Computed values

[r2SCAN+rVV10] YCs3As2 (Ibam): magnetic moment per atom = 0.0 μ_B/atom